{"formula": "HgZn3Se2Te2", "sg": "P3m1", "case": "+3% strain along [11-20], no Poisson relaxation", "xc": "r2SCAN+rVV10", "remark": "doubtful: the gap is so narrow that the bands may be crossed or inverted", "theoretical lowest direct band-gap energy E_dir [eV]": 0.036}
{"formula": "SbSBr", "sg": "C2/m", "case": "8 GPa", "xc": "HSE06+D3", "theoretical lowest direct band-gap energy E_dir [eV]": 2.045, "expt.": "SbSBr (SbSI type, Pnma) at ambient pressure: band gap 2.22 eV"}
{"formula": "Mg5Sc3 intermetallic", "sg": "I4/mmm", "xc": "PET-OMAD-S (machine-learned potential)", "remark": "without LO-TO splitting", "maximum zone-center phonon frequency (no LO-TO splitting) [cm^-1]": 258}
{"formula": "rubidium indium iodide (RbIn4I5)", "sg": "I4/m", "case": "+0.75% (001) biaxial strain", "xc": "r²SCAN", "mean atomic volume [A^3/atom]": 44.7}